DFT results

DFT-r2SCAN predicts that P on Si's site with added H near the interface of nitrided SiO2 on the polar faces of 4H-SiC (5.8 Å into the 4H-SiC from interface 1, the Si face, (0001), of 4H-SiC against nitrided SiO2) (remark: one site in one model; shallow levels aren't counted; the passivant doesn't stay bonded at the defect) has an equilibrium defect charge at E_F − E_V = 0, referenced to the 4H-SiC valence band of 2 e and a stable charge q for a Fermi energy at the 4H-SiC conduction-band edge of 0.00 e.